First-principles data

According to r²SCAN, In₂Ga₂PSb₃(112̄0) surface (R3̄m) (9.9 Å film) (remark: doubtful) has a density of states within about 0.2 eV of the Fermi energy of 0.394 states/eV per atom. According to HISS+SOC, CaLa₂ZrO₆(112̄0) surface (R3̄) (8.9 Å film) has a computed Eg (direct) of 5.393 eV. According to GGA-PBEsol, AuBiAs(001) surface (P2₁3) (13.1 Å film) has a γ_surf of 0.5 J m-2. According to r²SCAN, Y₂ScAg₃S₆ (P31m) has a K0 of 68 GPa. At the GGA-PBEsol level, K₂MnGeF₆ (R3̄) shows a maximum site-projected spin moment of 4.293 Bohr magnetons. At the HSE06 level, ZrPtSi₂(001) surface (Cmcm) (9.8 Å film) shows a computed bandgap energy of 0.0 eV. At the HSE06 level, RbLi₂AcBiSb (C2/m) shows a ρ of 5.541 g/cm^3, a mean NN distance of 3.068 Å, a cell length a of 20.96 Å, a unit-cell edge length b of 4.870 Å, a lattice parameter c of 8.430 Å and an interaxial angle β in the conventional cell of 113.7 degrees. At the LDA level, Sr6Co2C6P5N (Pm) (remark: doubtful: it includes the strain energy of another functional's geometry) shows an excess enthalpy over a mechanical mixture of P63/m Sr₃CoC₃N₃ and P63/m Sr₃CoC₃P₃ of 12.74 meV/atom. At the r2SCAN+D3(BJ) level, the neutral Cd vacancy (site 4 of 4) in ordered CdS₀.₇₅Se₀.₂₅ (Pm) (32-atom cell, from the pure elements) shows a formation enthalpy of 4.5 eV. According to SCAN, Ta₂Nb(101̄0) surface (P3̄m1) (8.0 Å film) has a γ_surf of 2.8 J m-2. At the r²SCAN level, a neutral Al vacancy in Ti3Cu2Al (P4/mmm) (24-atom cell) shows an average nearest-neighbor outward relaxation at the defect site of -0.007 Å and a displacement d_max of the most displaced host atom of 0.063 Å. According to rev-vdW-DF2, Y4GeBiSe2 (P2/m) has a density of states within about 0.4 eV of the Fermi energy of 0.287 states/eV per atom. At the AM05 level, Fe substituting for Ni (site 1 of 2) in CoPt3Ni2Si6 (P4mm) (1 in 8) shows a density of states within about 0.4 eV of the Fermi energy of 0.309 states/eV per atom. At the HSE12 level, the (001) surface of SrCoGe2O6 (C2/c) (5.3 Å film) shows an IP of 7.3 eV. According to GGA-PBEsol, the (110) surface of Au5Zn2Ga2 (C2/m) (7.8 Å film) has a γ_surf of 0.7 J m-2. At the LDA level, ordered Si₀.₅Ge₀.₅ (R3) shows a computed largest gap near EF of 0.308 eV and a computed highest occupied to lowest unoccupied eigenvalue gap of 0.308 eV. In experiments on Si0.5Ge0.5 (alloy, amorphous), the optical gap is 1.43 eV (film, hydrogenated a-Si,Ge:H, about 50 at.% Ge, magnetron sputtered, Tauc plot). At the HSE06 level, Zr substituting for Hf in HfSb2 (I4/mcm) (1 in 8) shows a density of states within about 0.4 eV of the Fermi energy of 0.223 states/eV per atom. According to rMS-RPBEl, I substituting for Te in rock-salt GaTe (Fm-3m) (1 in 16) has a density of states within about 0.4 eV of the Fermi energy of 0.383 states/eV per atom. According to HSE06, Ge substituting for Si in Pd13Si2 (P-1) (1 in 4) has an energy of substitution of 0.6 eV. According to LAK, a Sr dopant on a Ca site in Ca₂IrSn₈ (P4/mmm) (1 in 8) (remark: doubtful: it includes the strain energy of another functional's geometry) has an energy of substitution of -0.2 eV. According to GGA-PBEsol, Nb₆MoRu(100) surface (I4/mmm) (9.1 Å film) has a γ_surf of 2.6 J m-2. According to r²SCAN, a sheet of Y₂OBr₂ (C2/m) (2 layers) has an IP of 4.3 eV. According to r2SCAN+rVV10, MnSn₂O₂Cl₂ (C2/m) (remark: not the ground state) has an electron effective mass of 0.44 m_0. According to HSE06, a Sn dopant on a Ge site in BaNi₂Ge (P6₃/mmc) (1 in 8) has an energy of substitution of 0.4 eV.